| Compound | Space group | Method | Compression modulus [GPa] |
|---|---|---|---|
| CsAsOF4 | P21/c | r2SCAN+rVV10 | 24 |
| Cd2Sn2Sb3As | C2 | r2SCAN+rVV10 | 48 |
| IrB3 | P63/mmc | r2SCAN | 299 |
| K5Bi2As2 | C2/m | r2SCAN+rVV10 | 17 |
| Li3CaGa2 | C2/m | PBEsol | 32 |
| V6MnGe | P4/mmm | r2SCAN | 153 |
| Y2Cr2O7 | I41/a | r2SCAN+U | 209 |
| half-Heusler NbCoSn | - | r2SCAN | 169 |